| Crystal | Space group | Case | Theory | Remark | Result |
|---|---|---|---|---|---|
| Mo₂ReS₆ | Cm, no. 8 | - | PBE | - | DOS near E_F (about ±0.2 eV) 0.490 states/eV per atom |
| Fe₄RhCo₃ | P4/mmm, no. 123 | -2.4% biaxial strain in the (001) plane | PBEsol | - | DOS near E_F (about ±0.2 eV) 0.834 states/eV per atom; degree of spin polarisation around E_F -59.96 %; max. atomic spin moment m_s 2.788 μ_B; strain energy E_s 8.678 meV/atom; mean in-plane stress σ_∥ (positive = tensile) -4.551 GPa |
| Cu₂Sb₂Se₅ | - | ultrathin sheet, -2% biaxial strain in its plane | WC | - | DOS near E_F (about ±0.2 eV) 0.587 states/eV per atom |
| CoCu | C2/m, no. 12 | +3.38% shear strain between [001] and [010] | PBE | - | DOS near E_F (about ±0.2 eV) 0.989 states/eV per atom; ⟨v_F⟩ 2.603 10⁵ m/s; degree of spin polarisation around E_F -65.51 %; max. atomic spin moment m_s 1.596 μ_B; strain energy E_s 2.854 meV/atom; shear stress τ 2.308 GPa |
| YbScSi2 | Amm2 | +1.5% biaxial strain in the (100) plane | PBE | doubtful | DOS near E_F (about ±0.2 eV) 0.583 states/eV per atom; ⟨v_F⟩ 3.460 10⁵ m/s; strain energy E_s 4.281 meV/atom |
| Ca₃GaN₃ | P4/mmm, no. 123 | - | PBEsol | - | DOS near E_F (about ±0.2 eV) 0.229 states/eV per atom |
| MoP (molybdenum phosphide) | P6̄m2, no. 187 | +1% biaxial strain in the (0001) plane | PBEsol | - | DOS near E_F (about ±0.2 eV) 0.410 states/eV per atom; ⟨v_F⟩ 5.985 10⁵ m/s; strain energy E_s 3.214 meV/atom; mean in-plane stress σ_∥ (positive = tensile) 3.855 GPa |
| β-zirconium monosilicide | - | - | WC | - | DOS near E_F (about ±0.2 eV) 0.292 states/eV per atom; ⟨v_F⟩ 4.867 10⁵ m/s |
| InB₃N₂P₂ | P3m1, no. 156 | - | rev-vdW-DF2 | - | DOS near E_F (about ±0.2 eV) 0.225 states/eV per atom |
| TiNbC₂ | P4/mmm, no. 123 | - | AM05 | - | DOS near E_F (about ±0.2 eV) 0.324 states/eV per atom; ⟨v_F⟩ 6.185 10⁵ m/s |
| CaCu5-type YCu₅ | - | - | LDA | doubtful: the average over energy may be far from the value at the Fermi level itself, and can even change the other way | DOS near E_F (about ±0.2 eV) 0.551 states/eV per atom |
| NiPd | R3̄m, no. 166 | - | r2SCAN | - | DOS near E_F (about ±0.2 eV) 0.649 states/eV per atom; ⟨v_F⟩ 4.712 10⁵ m/s; degree of spin polarisation around E_F -55.59 %; max. atomic spin moment m_s 0.946 μ_B |
| CsCl-type ruthenium monosilicide | Pm3̄m, no. 221 | +3% biaxial strain in the (110) plane | PW91 | doubtful | DOS near E_F (about ±0.2 eV) 0.139 states/eV per atom |
| PbNbO₃ | Pm3̄m, no. 221 | - | PBE | - | DOS near E_F (about ±0.2 eV) 0.393 states/eV per atom |
| HfNb₂CN₂ | P3m1, no. 156 | - | r²SCAN+rVV10 | - | DOS near E_F (about ±0.2 eV) 0.393 states/eV per atom |
| LiMo₃O₄ | Cmmm, no. 65 | at 20 GPa | LDA | - | DOS near E_F (about ±0.2 eV) 0.430 states/eV per atom |
| Ni₃In₂Bi₂ | C2/m, no. 12 | +2.4% biaxial strain in the (010) plane, other dimensions held | PBEsol | - | DOS near E_F (about ±0.2 eV) 0.494 states/eV per atom; strain energy E_s 9.591 meV/atom; mean in-plane stress σ_∥ (positive = tensile) 3.313 GPa |
| NiCoAl | F4̄3m, no. 216 | -2.25% biaxial strain in the (001) plane, other dimensions held | vdW-DF-C09 | - | DOS near E_F (about ±0.2 eV) 1.502 states/eV per atom; ⟨v_F⟩ 1.622 10⁵ m/s; degree of spin polarisation around E_F -65.11 %; max. atomic spin moment m_s 0.587 μ_B |
| PbSi₃C₂Ge₂ | P3m1, no. 156 | - | PBE | - | DOS near E_F (about ±0.2 eV) 0.186 states/eV per atom |
| ZrTaC₂ | P4/mmm, no. 123 | - | TPSS | - | DOS near E_F (about ±0.2 eV) 0.284 states/eV per atom; ⟨v_F⟩ 7.569 10⁵ m/s |
| AuInAl | F4̄3m, no. 216 | - | PBE | - | DOS near E_F (about ±0.2 eV) 0.309 states/eV per atom; ⟨v_F⟩ 11.70 10⁵ m/s; VRH shear modulus G 23.28 GPa; Hill-averaged Young's modulus 63.52 GPa; single-crystal elastic constant C11 102.5 GPa; single-crystal elastic constant C12 65.67 GPa |
| FeCoNi₂ | Fm3̄m, no. 225 | - | r2SCAN | - | DOS near E_F (about ±0.2 eV) 0.836 states/eV per atom; ⟨v_F⟩ 3.950 10⁵ m/s; degree of spin polarisation around E_F -68.54 %; max. atomic spin moment m_s 3.018 μ_B |
| Cd2SSe | P4/mmm | - | PBE | doubtful | DOS near E_F (about ±0.2 eV) 0.101 states/eV per atom |
| HfSnS4 | P-4m2 | - | WC | doubtful | DOS near E_F (about ±0.2 eV) 0.105 states/eV per atom |